First-principles data

r2SCAN meta-GGA predicts that GdMgAg (P-62m) has a DOS at E_F of 0.64 per eV per atom.
r2SCAN+rVV10 gives CrHfSe4 (C2/m) a magnetization M of 0.40 μB per atom.
r2SCAN meta-GGA predicts that Nb3Ni20B6 (No. 225) has an ε″ (interband, 0.5 eV) of 66, an ε″ (interband, 0.75 eV) of 51, an ε″ (interband, 1 eV) of 38, an ε″ (interband, 1.25 eV) of 37, an ε″ (interband, 1.5 eV) of 36 and an ε″ (interband, 2 eV) of 31.
r2SCAN+U gives Sr2CaCu6(BO3)6 (No. 5) an average QTAIM atomic volume of Sr of 16.7 Å^3, an average QTAIM atomic volume of Ca of 12.5 Å^3, an average QTAIM atomic volume of Cu of 12.1 Å^3, an average QTAIM atomic volume of B of 1.6 Å^3 and an average QTAIM atomic volume of O of 14.9 Å^3.
r2SCAN meta-GGA gives TiPd8Sn2 (No. 12) a (ρλ)_max (worst transport axis) of 28.5 ×10⁻¹⁶ Ω m².
HSE06 hybrid DFT gives Ca2AlTiO6 (No. 14) a magnitude of the largest O magnetic moment within atomic spheres of 0.18 μ_B.
r2SCAN+rVV10 predicts that Rb2Sn2SeS2 (No. 12) has an electric field gradient V_zz at Se of 37.4 ×10²¹ V/m², an electric field gradient asymmetry η at the selenium nucleus of 0.26, an electric field gradient V_zz at S of -7.09 ×10²¹ V/m², an electric field gradient asymmetry η at the sulfur nucleus of 0.91, a magnitude of e²qQ/h at the S site of 11.9 MHz and a highest zero-field quadrupole resonance frequency of the S nuclei of 6.72 MHz.
r2SCAN meta-GGA predicts that Pd3PtGe (C2/m) has a DOS at E_F of 0.46 per eV per atom.
r2SCAN meta-GGA predicts that Ce5Ru3Al2 (No. 146) has a ħω_p of 1.15 eV, a root mean square (RMS) electron velocity on the Fermi surface of 1.02 ×10⁵ m/s, a λ × ρ_0 of 45.0 ×10⁻¹⁶ Ω m², a minimum plasma energy ħω_p of 1.07 eV, a maximum plasma energy ħω_p of 1.30 eV and a resistivity–mean free path product along the best axis of 37.3 ×10⁻¹⁶ Ω m².
r2SCAN meta-GGA gives La4Cu2N (No. 139) an electric field gradient V_zz at Cu of 5.73 ×10²¹ V/m², an electric field gradient asymmetry η at the copper nucleus of 0.00, a magnitude of e²qQ/h at the Cu site of 30.5 MHz, a highest zero-field quadrupole resonance frequency of the Cu nuclei of 15.3 MHz, an electric field gradient V_zz at N of 1.72 ×10²¹ V/m² and an electric field gradient asymmetry η at the nitrogen nucleus of 0.00.
r2SCAN meta-GGA gives Ca2GaGeN (No. 11) a conduction-band effective mass of 0.68 m_0.
r2SCAN meta-GGA predicts that IrPtGe2 (Pmn21) has an orbital-resolved DOS at E_F for Ir 5d (eV⁻¹ per Ir atom) of 0.18, an orbital-resolved DOS at E_F for Pt 5d (eV⁻¹ per Pt atom) of 0.082, an orbital-resolved DOS at E_F for Ge 4s (eV⁻¹ per Ge atom) of 0.023 and an orbital-resolved DOS at E_F for Ge 4p (eV⁻¹ per Ge atom) of 0.11.
r2SCAN+rVV10 gives Ba2IrNSe (P4/mmm) a mean atomic volume of 24.9 Å³ per atom.
HSE06 hybrid DFT gives TlClO3 (No. 160) a calculated direct gap E_g^dir of 5.66 eV, a calculated SOC-corrected band gap of 5.41 eV and a calculated minimum direct band gap with spin-orbit coupling of 5.41 eV.
r2SCAN meta-GGA predicts that MnRh5Zn6 (Immm) has a second-order elastic constant C44 of 116 GPa, a second-order elastic constant C55 of 43.0 GPa and a second-order elastic constant C66 of 110 GPa.
HSE06 hybrid DFT predicts that NaUTiS4 (No. 74) has a calculated direct gap E_g^dir of 1.70 eV.
r2SCAN+U predicts that Mg2Ni2RhO6 (No. 12) has an average QTAIM atomic volume of Mg of 4.5 Å^3, an average QTAIM atomic volume of Ni of 8.5 Å^3, an average QTAIM atomic volume of Rh of 10.7 Å^3 and an average QTAIM atomic volume of O of 12.2 Å^3.
r2SCAN+SOC predicts that UB2O6 (No. 15) has a valence-band spin splitting of 0.00 meV, a valence-band spin-splitting coefficient α of 0.00 eV Å, a spin splitting Δ_CB of 0.00 meV and a spin-splitting parameter α of the conduction band of 0.00 eV Å.
r2SCAN+U predicts that ZnCo3F8 (C222) has an electron effective mass m_n* (density of states) of 2.3 m_0, a N_C (300 K) of 9e+19 per cm³, an E(next same-spin CB) − E(lowest CB) of 0.07 eV, an energy of the opposite-spin conduction band minimum above the CBM of 0.05 eV, a density of states effective mass of holes of 21 m_0 and an effective density of states at the valence band edge at 300 K of 2.4e+21 per cm³.
r2SCAN+U predicts that TlMgUCl6 (No. 163) has an average QTAIM atomic volume of Tl of 34.4 Å^3, an average QTAIM atomic volume of Mg of 5.6 Å^3, an average QTAIM atomic volume of U of 22.2 Å^3 and an average QTAIM atomic volume of Cl of 35.0 Å^3.
r2SCAN shifted to the HSE06 gap gives Co3(N2H4)2(N3)6 (No. 14) an optical absorption edge at 1 μm⁻¹ (direct transitions only) of 3.64 eV, a calculated energy difference ΔE (absorption onset minus band gap) of 0.28 eV, an optical absorption edge at 10 μm⁻¹ (direct transitions only) of 4.84 eV, a direct absorption coefficient at 589 nm of 0.00 per μm and an ideal solar cell efficiency η (thickness L = 0.5 μm, direct absorption) of 0.7 %.
r2SCAN meta-GGA predicts that Au14ZnIn (No. 123) has a minimum Au–Zn interatomic distance of 2.87 Å, a d_NN(Au–Au) of 2.88 Å and a minimum Au–In interatomic distance of 2.92 Å.
r2SCAN meta-GGA gives Sc3CuGa2 (P4/mmm) an orbital-resolved DOS at E_F for Sc 3d (eV⁻¹ per Sc atom) of 0.74, an orbital-resolved DOS at E_F for Cu 3d (eV⁻¹ per Cu atom) of 0.17, an orbital-resolved DOS at E_F for Ga 4s (eV⁻¹ per Ga atom) of 0.025 and an orbital-resolved DOS at E_F for Ga 4p (eV⁻¹ per Ga atom) of 0.21.
r2SCAN meta-GGA gives Zr2MnSi2 (P4/mbm) an ε″ (interband, 0.5 eV) of 38, an ε″ (interband, 0.75 eV) of 34, an ε″ (interband, 1 eV) of 30, an ε″ (interband, 1.25 eV) of 29, an ε″ (interband, 1.5 eV) of 25 and an ε″ (interband, 2 eV) of 18.
r2SCAN meta-GGA predicts that LaZn2 (No. 194) has a d_NN(Zn–Zn) of 2.69 Å and a minimum La–Zn interatomic distance of 3.15 Å.
r2SCAN meta-GGA predicts that La2IrSn2 (No. 12) has an average QTAIM atomic volume of La of 24.2 Å^3, an average QTAIM atomic volume of Ir of 28.3 Å^3 and an average QTAIM atomic volume of Sn of 29.9 Å^3.
r2SCAN+U+rVV10 gives Ti2I3Cl (No. 31) a ΔH_f of -1.21 eV per atom.
r2SCAN meta-GGA gives BaMgSn6 (No. 123) a spectral position of the reflectivity minimum of 440 nm and a dip reflectance of 58 %.
HSE06 hybrid DFT gives CaWF6 (No. 148) a calculated band gap of 2.06 eV.
HSE06 hybrid DFT gives Zn5Te4Se (No. 156) a calculated band gap of 1.51 eV.
r2SCAN+rVV10 gives Cs5NpS6 (No. 12) a minimum Np–S interatomic distance of 2.50 Å and a minimum Cs–S interatomic distance of 3.37 Å.
HSE06 hybrid DFT gives CuScSnS3 (No. 11) a calculated direct gap E_g^dir of 1.83 eV, a calculated SOC-corrected band gap of 1.78 eV and a calculated minimum direct band gap with spin-orbit coupling of 1.83 eV.